Calculated properties

| crystal | space group | case | functional | remark | result |
|---|---|---|---|---|---|
| clean hexagonal La₂O₃(0001) | - | surface O atom (bonded to 4 La; 0.8 Å below the adsorbate-free surface's top heavy atom; one of 3 alike) beside the adsorbed product of the step HfCl4 → HfCl3* + Cl*, at a coverage of 0.83/nm² | r2SCAN+rVV10 | the product may have lower forms | shortest O–La bond 2.30 Å; maximum O–La bond length 2.68 Å |
| process e⁻ + Au(N₂) → Au⁻ + N₂ (DEA, gas phase) | - | - | ωB97M-V//ωB97X-D3(BJ) | not checked against measurements; unsure, as CCSD(T) disagrees | thermochemical threshold Eth(0 K) -1.85 eV |
| symmetric Σ17 (410) tilt boundary about [001] in diamond-structured Ge | - | - | HSE06 | not checked against measurements | γGB 0.554 J m⁻² |
| aqueous [Ag(C2H8N2)(H2O)2]⁺ | - | roughly tetrahedral, singlet, ligand bound by 2 amine N; ligand, in any protonation state: ethylenediamine | ωB97M-V/SMD//B3LYP-D4 with no outer waters | - | lowest Wiberg bond order from Ag to the ligand's amine N 0.15; highest Wiberg bond order from Ag to the ligand's amine N 0.16; lowest Ag–OH2 Wiberg bond index 0.06; largest Ag–water Wiberg bond order 0.12 |
| bare α-quartz SiO2(0001), closed by siloxane bridges | - | etch step (*O)4Si + HF(g) + NH3(g) → (*O)3SiF + *OH + NH3(g) (HF breaking the Si-O back bond, with NH3 as the proton's relay), 1.44 nm² slab model | RPBE//r2SCAN+rVV10 | r2SCAN+rVV10 missed its lab check on barriers; the products lie above the transition state; the saddle covers only part of the step | activation barrier relative to the adsorbed reactants 0.36 eV; relative TS energy (separated reactants = 0) -0.06 eV |
| baddeleyite-type hafnium dioxide | - | point defect N_{O}, charge -1, at a 4-fold site of O, C1 symmetry, atom: the defect's N, with 4 Hf and 2 O as neighbours | HSE06 at r2SCAN's lattice | - | ωE (stiffest axis, all other atoms clamped) 672 1/cm |
| hafnium monosilicide (HfSi) | Pnma, orthorhombic | 0.2 at% Hf above stoichiometry | RPBE + transition-state theory with r2SCAN vibrations | the same calculation in r2SCAN missed its lab check on diffusion in compounds; a lower path may exist | diffusion activation energy Q in the b direction at 300 °C for net transport of entire formula units (not tracer diffusion) 1.53 eV; common logarithm of the b-axis net-transport diffusivity (not the tracer value) of whole formula units in cm²/s at 100 °C -28.9; common logarithm of the b-axis net-transport diffusivity (not the tracer value) of whole formula units in cm²/s at 300 °C -21.2; common logarithm of the b-axis net-transport diffusivity (not the tracer value) of whole formula units in cm²/s at 400 °C -19.2 |
| dissociation of surface-bound cyclo[CH(SiCl₂)CHCHCHCH] into cyclo[CH(SiCl)CHCHCHCH]* and Cl* on NiSi₂(111) terminated by Si | - | - | r2SCAN+rVV10//rev-vdW-DF2 | not checked against measurements | reaction energy with each species adsorbed separately 0.18 eV |
| β-carborundum | - | point defect In_{C}, q = +2, 3 unpaired spins | HSE06 | its small supercell probably lowers the symmetry; from a small supercell, whose images affect the defect strongly | In-Si bond length (4 nearest Si atoms) 2.34 Å; longitudinal force constant ΦL(In–Si) for the 4 Si atoms nearest to In 12.9 eV/Å² |
| a-InGaZnO (In:Ga:Zn = 5:1:6) | - | O atom (bonded to 2 In and 1 Ga; 2.65 Å from the defect) at an O vacancy holding two H (charge 0; as two H on metals; the missing O was bonded to 3 In; nearest metals In at 2.0 Å, In at 2.4 Å, In at 2.5 Å, In at 2.6 Å and In at 3.1 Å) | r2SCAN | such values missed their lab check; a learned potential made the glass; includes a lasting rearrangement of the glass | oxygen-17 quadrupolar coupling C_Q 4.93 MHz; EFG tensor asymmetry 0.26 |
| bare CoSi2(111), ending in a Si-Co-Si trilayer | - | Cl atom (bonded to Mo) of intact adsorbed MoO2Cl2, coverage 0.91 per nm² | r2SCAN ΔSCF on r2SCAN+rVV10 geometries | its lab check passed, but had no case like this; partly dissociated, with a bond stretched by over 18% | Cl 2p3/2 binding energy (referenced to the Fermi level, calibrated to one measured line) 197.19 eV |
| bare InN(112̄0) surface | - | reaction Zn (adatom) + In (top layer) → Zn (top layer) + In (adatom) (incorporation of an adatom), lateral cell area of 1.40 nm² | r2SCAN+rVV10 | not checked against measurements | incorporation energy (negative if favorable) -0.43 eV |
| gaseous Rh(NH2)(chd) | - | name: amido(1,3-cyclohexadiene)rhodium | B2GP-PLYP-D3(BJ)//ωB97X-D3(BJ) | not checked against measurements | vertical ionization potential 7.60 eV; first adiabatic ionization energy 7.24 eV; adiabatic electron affinity EA_ad 0.15 eV; first VDE of the corresponding monoanion 0.62 eV |
| clean C54-TiSi₂(001) | - | reaction Ru(dmbd)(CO)3 → Ru(dmbd)(CO)2* + CO* (Ru(dmbd)(CO)3 = tricarbonyl(2,3-dimethylbutadiene)ruthenium), slab cell with a surface area of 1.57 nm² | optB88-vdW//r2SCAN+rVV10 | r2SCAN+rVV10 missed its lab check on barriers; other bonds change too; the slab has a lower form | activation energy from the adsorbed state 0.42 eV; ETS − E(separated reactants) -2.41 eV |
| the aqueous cleavage of the Si-N bond of Si(NHSiH3)2(OH)-NHSiH3 (a cluster model of silicon nitride) by water (helped by H3PO4) | - | 3 further explicit waters, etchant at 1 mol/L, an alternative to the lowest path found, associative path | r2SCAN-D4/SMD//B3LYP-D4 | this method missed its lab check; ωB97M-V's Si-N barriers are far below those from measured etch rates | largest free energy barrier at 25 °C measured from the reactants or any preceding minimum 62.5 kJ mol⁻¹ |
| perovskite-structured PbTiO₃ | - | (001) film, +1% biaxial epitaxial strain, Amm2, apc ≤ bpc | LDA | the same calculation in r2SCAN+rVV10 missed its lab check; the cell is polar, so this may be a frozen ferroelectric's response; r2SCAN+rVV10 missed a lab check of how strain shifts anatase's soft mode | a-axis soft-mode frequency 42 1/cm; soft-mode frequency ωs in the b direction 42 1/cm; wavenumber of the soft transverse optical phonon polarised along c 60 1/cm; fractional soft-mode contribution to ε_ion along a 0.89; soft-mode fraction of the ionic dielectric constant along b 0.89; soft-mode share of the c-axis lattice permittivity 0.84 |